Compound & Symmetry & Functional & Result \\
\hline
SrCaMnSe3 & Pnma & r²SCAN+rVV10 & average partial charge on strontium by Bader partitioning 1.51 e; average partial charge on calcium by Bader partitioning 1.53 e; average partial charge on manganese by Bader partitioning 1.03 e; average partial charge on selenium by Bader partitioning -1.36 e \\
tetragonal MgZrSb & I4/mmm & DFT (r2SCAN) & average partial charge on magnesium by Bader partitioning 1.51 e; average partial charge on zirconium by Bader partitioning 0.54 e; average partial charge on antimony by Bader partitioning -2.05 e \\
trigonal BiPdTeO6 & P-31c & DFT (r2SCAN) & average partial charge on bismuth by Bader partitioning 2.13 e; average partial charge on palladium by Bader partitioning 1.32 e; average partial charge on tellurium by Bader partitioning 3.37 e; average partial charge on oxygen by Bader partitioning -1.14 e \\
Y3Pt2CuIn3 & P-62m & DFT (r2SCAN) & average partial charge on yttrium by Bader partitioning 1.72 e; average partial charge on platinum by Bader partitioning -1.89 e; average partial charge on copper by Bader partitioning -0.75 e; average partial charge on indium by Bader partitioning -0.21 e \\
SrFe2O4 & P21/m & r²SCAN+U & average partial charge on strontium by Bader partitioning 1.60 e; average partial charge on iron by Bader partitioning 1.88 e; average partial charge on oxygen by Bader partitioning -1.34 e \\
orthorhombic KYP2O7 & Cmcm & DFT (r2SCAN) & average partial charge on potassium by Bader partitioning 0.91 e; average partial charge on yttrium by Bader partitioning 2.38 e; average partial charge on phosphorus by Bader partitioning 3.87 e; average partial charge on oxygen by Bader partitioning -1.58 e \\
orthorhombic LaSc2Ga4 & Immm & DFT (r2SCAN) & average partial charge on lanthanum by Bader partitioning 1.42 e; average partial charge on scandium by Bader partitioning 1.52 e; average partial charge on gallium by Bader partitioning -1.11 e \\
triclinic Sr20Ta8O39 & P1 & DFT (r2SCAN) & average partial charge on strontium by Bader partitioning 1.60 e; average partial charge on tantalum by Bader partitioning 2.83 e; average partial charge on oxygen by Bader partitioning -1.40 e \\
orthorhombic Ni4PdPt & Pmmm & DFT (r2SCAN) & average partial charge on nickel by Bader partitioning 0.22 e; average partial charge on palladium by Bader partitioning -0.32 e; average partial charge on platinum by Bader partitioning -0.55 e \\
orthorhombic Sr4MnTiO8 & Cmmm & r²SCAN+U & average partial charge on strontium by Bader partitioning 1.59 e; average partial charge on manganese by Bader partitioning 2.00 e; average partial charge on titanium by Bader partitioning 2.34 e; average partial charge on oxygen by Bader partitioning -1.34 e \\
trigonal CeMnBr6 & P-31m & r²SCAN+U+rVV10 & average partial charge on cerium by Bader partitioning 2.03 e; average partial charge on manganese by Bader partitioning 1.33 e; average partial charge on bromine by Bader partitioning -0.56 e \\
K7O2I2Br & I4/mmm & r²SCAN+rVV10 & average partial charge on potassium by Bader partitioning 0.79 e; average partial charge on oxygen by Bader partitioning -1.52 e; average partial charge on iodine by Bader partitioning -0.83 e; average partial charge on bromine by Bader partitioning -0.85 e \\